Formula  Symmetry  Case  Method  Remark  Isotropic ¹⁷⁷Hf hyperfine coupling a [MHz]  Axial ¹⁷⁷Hf hyperfine coupling b (A∥ = a + 2b) [MHz]
monoclinic HfO2  P21/c  Ag on Hf's site, charge +2, spin 1/2, about C1 symmetry, nucleus: Hf with 7 O at 2.01 to 2.28 Å, 2.2 Å from the atom with the most spin, mean of 2 alike  PBEsol on HSE06 geometries  the isotropic part lacks core polarization  -11.1  0.56